DFT results

an O vacancy near the interface of amorphous ZrO2 on amorphous Al2O3, 0.1 Å into the amorphous Al2O3 from interface 1 by DFT (r2SCAN) (remark: one site in one model; one charge is only metastable; the glass itself may hold the carrier; the same calculation in HSE06 missed its lab check) → ε(-1/-2) − E_VBM, a-ZrO2 4.25 eV
O vacancy decorated with 2 H atoms near the amorphous ZrO2/amorphous SiO2 interface, a-ZrO2 side of interface 1, d = 0.3 Å by hybrid DFT (HSE06) (remark: one site in one model; a metastable level; the passivant doesn't stay bonded at the defect; the defect moves or rebonds away from this site; a nearby site is lower; a lower state of another sort isn't counted; an unsure charge correction; this method missed its lab check) → ε(+4/+3) − E_VBM, a-ZrO2 3.79 eV